Calculated properties

In2Al2NSb3 (space group Pmm2) by rMS-RPBEl => formation energy from the elements 0.1 eV atom⁻¹
Al5As2Bi3 (space group R3m) by HSE06 => average volume per atom 28 A^3/atom
ordered Cd0.6Hg0.4Te (space group Imm2) by r2SCAN+D3(BJ)-ATM => hole conductivity effective mass (directional harmonic mean) 0.123 m0
Ga3AlNSb3 (space group Pmm2) by r2SCAN => density 5.389 g/cc, average distance from each atom to its closest neighbor 2.450 Å, lattice parameter a 4.073 Å, lattice constant b 4.076 Å, lattice constant c 11.43 Å, average nearest-neighbor distance at the 4-coordinate Sb site 2.603 Å
ordered KBaAs0.5P0.5 (space group P-4m2) by r2SCAN => formation energy from the elements -0.9 eV atom⁻¹
Hf5Zn (space group P-62m) by PBEsol => elastic constant C33 197.2 GPa, elastic constant C44 51.92 GPa, ν_H 0.283, polycrystalline P-wave velocity 3.761 km/s, polycrystalline transverse sound velocity 2.070 km/s, θ_D from elastic constants 251.8 K
BaCu2GeS3Se (space group P1), +2% (100) biaxial strain, out-of-plane dimension fixed by r2SCAN (remark: without LO-TO splitting) => ω_max(Γ) 373 cm^-1
Au2SnCuIn2 (space group P-4m2) by r2SCAN+SOC => average volume per atom 22 A^3/atom